DFT results

- polar o-HfO2 co-doped on the cation sublattice with La (6.25%) and Ta (6.25%), clamped to the polar phase's (001) plane at +2% biaxial strain, in its own lowest orientation, one quasi-random Hf28La2Ta2O64 cell: r2SCAN+rVV10 cell volume normalised by the number of cation sites 34.55 Å3, σ_in-plane, mean (+ tensile, − compressive) 6.0 GPa
- sphalerite-type AlN with Ga and Lu occupying 4.17% and 4.17% of the cation sublattice, respectively, stress-free, one quasi-random Al44Ga2Lu2N48 cell: r2SCAN+rVV10 cell volume normalised by the number of cation sites 21.31 Å3
- magnesium and silicon co-doped GaN, hexagonal BN-like polymorph with planarity enforced, 8.33% and 8.33% of cation sites respectively, clamped to the wurtzite phase's (0001) plane at -2% biaxial strain, one quasi-random Ga40Mg4Si4N48 cell: r2SCAN+rVV10 cell volume normalised by the number of cation sites 21.93 Å3, c/a lattice parameter ratio 1.690, σ_in-plane, mean (+ tensile, − compressive) -28.0 GPa
- HfO2, tetragonal, S.G. P42/nmc, cation sites 3.12% Mg and 3.12% Mo, stress-free, one quasi-random Hf30MgMoO64 cell: r2SCAN+rVV10 cell volume normalised by the number of cation sites 33.01 Å3
- polar orthorhombic (Pca21) Hf0.5Zr0.5O2 with Sn on 6.25% of the cation sites, clamped to the polar phase's (111) plane at +2% biaxial strain, in its own lowest orientation, one quasi-random Hf15Zr15Sn2O64 cell: r2SCAN+rVV10 cell volume normalised by the number of cation sites 34.33 Å3, σ_in-plane, mean (+ tensile, − compressive) 5.8 GPa
- Gd-doped layered hexagonal GaN (33.3% of cation sites, layers held flat), clamped to the wurtzite phase's (0001) plane at +2% biaxial strain, one quasi-random Ga32Gd16N48 cell: r2SCAN+rVV10 cell volume normalised by the number of cation sites 26.58 Å3, c/a lattice parameter ratio 1.466, σ_in-plane, mean (+ tensile, − compressive) -5.7 GPa
- rock salt Al0.67Sc0.33N with Mg on 4.17% of the cation sites and Si on 4.17% of the cation sites, stress-free, one quasi-random Al28Sc16Si2Mg2N48 cell: r2SCAN+rVV10 cell volume normalised by the number of cation sites 18.75 Å3
- wurtzite GaN with Be on 8.33% of the cation sites and Ti on 8.33% of the cation sites, stress-free, one quasi-random Ga40Be4Ti4N48 cell, uniform polarization reversal through the layered hexagonal structure: r2SCAN+rVV10 V_TS per cation 21.80 Å3, c/a (TS) 1.439, computed band gap E_g (at the transition state) 1.9 eV
- antipolar orthorhombic (Pbca) HfO2 with S on 1.56% of the anion sites, stress-free, Hf32O63S cell: r2SCAN+rVV10 cell volume normalised by the number of cation sites 33.18 Å3
- polar orthorhombic (Pca21) Hf0.5Zr0.5O2 with N on 3.12% of the anion sites and compensating vacancies on 1.56% of the O sites, (001) film at -2% biaxial strain, one quasi-random Hf16Zr16O61N2 cell, uniform polarization reversal with oxygen crossing the cation planes, through Pbcm: r2SCAN+rVV10 V_TS per cation 32.61 Å3, computed band gap E_g (at the transition state) 3.3 eV
- ferroelectric Pca21-phase ZrO2 with uncompensated V_O (3.12% of O sites), (111) film at -2% biaxial strain, Zr32O62 cell, lowest unconstrained path found for polarization reversal in 32 formula units: r2SCAN+rVV10 V_TS per cation 33.13 Å3, computed band gap E_g (at the transition state) 1.6 eV
- wurtzite Al0.67Sc0.33N co-doped with Zn on 8.33% of cation sites and O on 8.33% of anion sites, stress-free, one quasi-random Al28Sc16Zn4N44O4 cell, lowest unconstrained path found for polarization reversal in 48 formula units: r2SCAN+rVV10 V_TS per cation 23.04 Å3, c/a (TS) 1.447, computed band gap E_g (at the transition state) 2.6 eV